Computed values

We ran LDA on Co₃Si [No. 221] and found that its average volume per atom is 9.9 A^3/atom.
When KTl2InBr4 [P2/m] (-2.4% biaxial strain in the (100) plane) is calculated with HSE06, the computed band gap is 2.30 eV.
When Mg3CdZn2Se6 [P3m1] is calculated with PBEsol (remark: without LO-TO splitting), the ω_max(Γ) is 322 cm^-1.
We ran PET-OMat-S (machine-learned potential) on Zn₆MgSe₇ [No. 160] and found that its elastic stiffness constant C44 is 21.32 GPa, its isotropic Poisson ratio (VRH) is 0.298, its polycrystalline P-wave velocity is 4.274 km s⁻¹, its shear sound speed (polycrystalline) is 2.291 km s⁻¹ and its Θ_D (elastic) is 263.8 K.